Computed values

| Crystal | Symmetry | Theory | Result |
|---|---|---|---|
| V2Hf2C3 | C2/m | SevenNet-l3i5 (machine-learned potential) | shear modulus (VRH average) 101.5 GPa; isotropic Young's modulus in the Voigt–Reuss–Hill (VRH) scheme 262.4 GPa; polycrystalline Poisson's ratio ν (Hill average) 0.292; polycrystalline longitudinal elastic wave velocity vl 5.978 km s⁻¹; transverse elastic wave velocity in the polycrystal 3.239 km s⁻¹; elastic-constant Debye temperature TD 468.3 K |
| ZnAgPS4 | I-4 | SevenNet-l3i5 (machine-learned potential) | shear modulus (VRH average) 12.57 GPa; isotropic Young's modulus in the Voigt–Reuss–Hill (VRH) scheme 33.82 GPa; second-order elastic constant C11 49.70 GPa; second-order elastic constant C12 23.82 GPa; second-order elastic constant C13 33.29 GPa; second-order elastic constant C33 49.27 GPa |
| Ba2SeH2 | I4/mmm | r²SCAN | shear modulus (VRH average) 18.37 GPa; isotropic Young's modulus in the Voigt–Reuss–Hill (VRH) scheme 47.05 GPa; polycrystalline Poisson's ratio ν (Hill average) 0.281; polycrystalline longitudinal elastic wave velocity vl 3.519 km s⁻¹; transverse elastic wave velocity in the polycrystal 1.944 km s⁻¹; elastic-constant Debye temperature TD 222.7 K |
| InAu3Mg4 | R-3m | PET-OMat-S (machine-learned potential) | shear modulus (VRH average) 21.22 GPa; isotropic Young's modulus in the Voigt–Reuss–Hill (VRH) scheme 57.64 GPa; second-order elastic constant C11 109.7 GPa; second-order elastic constant C12 56.68 GPa; second-order elastic constant C13 39.13 GPa; second-order elastic constant C33 120.3 GPa |
| Fe2TiTa5 | P-4m2 | EAM (force field) | shear modulus (VRH average) 49.96 GPa; isotropic Young's modulus in the Voigt–Reuss–Hill (VRH) scheme 135.7 GPa; largest normal-mode wavenumber at the simulation cell's Brillouin-zone center 372.6 1/cm; formation energy referenced to the Pm-3n phases of Ta3Fe and Ti3Fe 42.9 meV atom⁻¹; polycrystalline Poisson's ratio ν (Hill average) 0.358; polycrystalline longitudinal elastic wave velocity vl 4.115 km s⁻¹ |
| TaMo6 | R-3 | PET-OMat-S (machine-learned potential) | shear modulus (VRH average) 102.8 GPa; isotropic Young's modulus in the Voigt–Reuss–Hill (VRH) scheme 270.0 GPa; second-order elastic constant C11 375.3 GPa; second-order elastic constant C12 169.0 GPa; second-order elastic constant C13 184.8 GPa; second-order elastic constant C33 348.6 GPa |
| Ni5Pd2Co2 | C2/m | MACE-MPA-0 (machine-learned potential) | shear modulus (VRH average) 89.48 GPa; isotropic Young's modulus in the Voigt–Reuss–Hill (VRH) scheme 232.5 GPa; polycrystalline Poisson's ratio ν (Hill average) 0.299; polycrystalline longitudinal elastic wave velocity vl 5.716 km s⁻¹; transverse elastic wave velocity in the polycrystal 3.059 km s⁻¹; elastic-constant Debye temperature TD 443.8 K |
| GaIn4As4N | I4/m | PET-MAD-S 1.6 (machine-learned potential) | shear modulus (VRH average) 42.69 GPa; isotropic Young's modulus in the Voigt–Reuss–Hill (VRH) scheme 106.6 GPa; second-order elastic constant C11 125.8 GPa; second-order elastic constant C12 45.34 GPa; second-order elastic constant C13 36.32 GPa; second-order elastic constant C33 149.2 GPa |
| Ca3SO5 | Imm2 | MACE-MPA-0 (machine-learned potential) | shear modulus (VRH average) 31.16 GPa; isotropic Young's modulus in the Voigt–Reuss–Hill (VRH) scheme 82.43 GPa; largest normal-mode wavenumber at the simulation cell's Brillouin-zone center 835.5 1/cm; polycrystalline Poisson's ratio ν (Hill average) 0.323; polycrystalline longitudinal elastic wave velocity vl 6.459 km s⁻¹; transverse elastic wave velocity in the polycrystal 3.305 km s⁻¹ |
| Sn3ZnRh4Sr2 | P-4m2 | PET-OMat-S (machine-learned potential) | shear modulus (VRH average) 26.72 GPa; isotropic Young's modulus in the Voigt–Reuss–Hill (VRH) scheme 72.90 GPa; second-order elastic constant C11 126.0 GPa; second-order elastic constant C12 60.17 GPa; second-order elastic constant C13 77.21 GPa; second-order elastic constant C33 124.9 GPa |
| Zn6SiGe2O12 | P1 | rigid-ion Morse (force field) | shear modulus (VRH average) 33.61 GPa; isotropic Young's modulus in the Voigt–Reuss–Hill (VRH) scheme 92.73 GPa; largest normal-mode wavenumber at the simulation cell's Brillouin-zone center 896.5 1/cm; formation energy referenced to the R-3 phases of Zn2SiO4 and Zn2GeO4 3.250 meV atom⁻¹; polycrystalline Poisson's ratio ν (Hill average) 0.380; polycrystalline longitudinal elastic wave velocity vl 6.118 km s⁻¹ |
| Y6AsBi4Sb | C2 | SevenNet-l3i5 (machine-learned potential) | shear modulus (VRH average) 24.50 GPa; isotropic Young's modulus in the Voigt–Reuss–Hill (VRH) scheme 63.97 GPa; largest normal-mode wavenumber at the simulation cell's Brillouin-zone center 153.2 1/cm; formation energy referenced to the C2/m phases of Y6AsSb5 and Y6AsBi5 2.152 meV atom⁻¹; polycrystalline Poisson's ratio ν (Hill average) 0.305; polycrystalline longitudinal elastic wave velocity vl 3.501 km s⁻¹ |
| Hf2TeSe7 | Pm | PET-OMAD-S (machine-learned potential) | shear modulus (VRH average) 33.67 GPa; isotropic Young's modulus in the Voigt–Reuss–Hill (VRH) scheme 79.55 GPa; largest normal-mode wavenumber at the simulation cell's Brillouin-zone center 218.7 1/cm; formation energy referenced to the P4/mcc phases of HfTe4 and HfSe4 0.054 meV atom⁻¹; polycrystalline Poisson's ratio ν (Hill average) 0.181; polycrystalline longitudinal elastic wave velocity vl 3.506 km s⁻¹ |
| Ni5Fe3 | R3m | EAM (force field) | shear modulus (VRH average) 76.43 GPa; isotropic Young's modulus in the Voigt–Reuss–Hill (VRH) scheme 203.1 GPa; second-order elastic constant C11 288.5 GPa; second-order elastic constant C12 126.4 GPa; second-order elastic constant C13 123.7 GPa; second-order elastic constant C33 498.6 GPa |
| BiGdO4 | P21/c | PBEsol | shear modulus (VRH average) 58.88 GPa; isotropic Young's modulus in the Voigt–Reuss–Hill (VRH) scheme 152.4 GPa; maximum site-projected spin moment 6.851 Bohr magnetons; polycrystalline Poisson's ratio ν (Hill average) 0.294; polycrystalline longitudinal elastic wave velocity vl 4.807 km s⁻¹; transverse elastic wave velocity in the polycrystal 2.595 km s⁻¹ |
| AuAg3Pd20 | I4/mmm | EAM (force field) | shear modulus (VRH average) 44.95 GPa; isotropic Young's modulus in the Voigt–Reuss–Hill (VRH) scheme 124.3 GPa; largest normal-mode wavenumber at the simulation cell's Brillouin-zone center 210.9 1/cm; formation energy referenced to the P4/mmm phases of Pd5Au and Pd5Ag -0.194 meV atom⁻¹; polycrystalline Poisson's ratio ν (Hill average) 0.383; polycrystalline longitudinal elastic wave velocity vl 4.411 km s⁻¹ |
| TiMnCoGe | F-43m | SevenNet-0 (machine-learned potential) | shear modulus (VRH average) 35.56 GPa; isotropic Young's modulus in the Voigt–Reuss–Hill (VRH) scheme 99.48 GPa; second-order elastic constant C11 191.5 GPa; second-order elastic constant C12 149.3 GPa; second-order elastic constant C44 50.47 GPa; polycrystalline Poisson's ratio ν (Hill average) 0.399 |
| Sn2Al2Ba | P4/nmm | PET-OMAD-S (machine-learned potential) | shear modulus (VRH average) 14.00 GPa; isotropic Young's modulus in the Voigt–Reuss–Hill (VRH) scheme 38.14 GPa; second-order elastic constant C11 59.99 GPa; second-order elastic constant C12 39.83 GPa; second-order elastic constant C13 37.09 GPa; second-order elastic constant C33 67.43 GPa |
| CaSrNH | Imma | LDA | shear modulus (VRH average) 43.34 GPa; isotropic Young's modulus in the Voigt–Reuss–Hill (VRH) scheme 104.3 GPa; polycrystalline Poisson's ratio ν (Hill average) 0.203; polycrystalline longitudinal elastic wave velocity vl 5.735 km s⁻¹; transverse elastic wave velocity in the polycrystal 3.502 km s⁻¹; elastic-constant Debye temperature TD 449.9 K |
| AlMo2TiC2 MAX phase | - | PBEsol | shear modulus (VRH average) 141.2 GPa; isotropic Young's modulus in the Voigt–Reuss–Hill (VRH) scheme 353.0 GPa; second-order elastic constant C11 412.1 GPa; second-order elastic constant C12 157.5 GPa; second-order elastic constant C13 144.7 GPa; second-order elastic constant C33 396.3 GPa |
| RuMn4Hf5 | P4/mmm | MACE-MPA-0 (machine-learned potential) | shear modulus (VRH average) 81.88 GPa; isotropic Young's modulus in the Voigt–Reuss–Hill (VRH) scheme 205.5 GPa; second-order elastic constant C11 273.0 GPa; second-order elastic constant C12 75.55 GPa; second-order elastic constant C13 74.64 GPa; second-order elastic constant C33 263.8 GPa |
| In2CuLa | Cmcm | PET-OMat-S (machine-learned potential) | shear modulus (VRH average) 24.35 GPa; isotropic Young's modulus in the Voigt–Reuss–Hill (VRH) scheme 64.43 GPa; polycrystalline Poisson's ratio ν (Hill average) 0.323; polycrystalline longitudinal elastic wave velocity vl 3.514 km s⁻¹; transverse elastic wave velocity in the polycrystal 1.797 km s⁻¹; elastic-constant Debye temperature TD 208.4 K |
| Bi2Sb4O8BrCl | I4/mmm | SevenNet-0 (machine-learned potential) | shear modulus (VRH average) 20.77 GPa; isotropic Young's modulus in the Voigt–Reuss–Hill (VRH) scheme 55.78 GPa; second-order elastic constant C11 174.2 GPa; second-order elastic constant C12 42.06 GPa; second-order elastic constant C13 26.97 GPa; second-order elastic constant C33 62.20 GPa |
| CaAlSiO4F | C2/c | SevenNet-l3i5 (machine-learned potential) | shear modulus (VRH average) 72.84 GPa; isotropic Young's modulus in the Voigt–Reuss–Hill (VRH) scheme 180.6 GPa; polycrystalline Poisson's ratio ν (Hill average) 0.240; polycrystalline longitudinal elastic wave velocity vl 8.007 km s⁻¹; transverse elastic wave velocity in the polycrystal 4.684 km s⁻¹; elastic-constant Debye temperature TD 692.4 K |